| formula | case | functional | B-Sb distance at the transition state (a bond that the reaction forms) [Å] | H-Si distance at the transition state (a bond that the reaction forms) [Å] | B-H distance at the transition state (a bond that the reaction breaks) [Å] | lower bound on the transition state's imaginary frequency [cm-1] |
|---|---|---|---|---|---|---|
| clean Si(001)-(2×1) | reaction BH3(g) → BH2* + H* (dissociative adsorption; BH2 goes to the Sb atom and H to the Si atom) at the two atoms of one dimer (bare Si and bare Sb), 2.36 nm² cell | r2SCAN+rVV10 | 2.40 | 1.56 | 1.54 | 442 |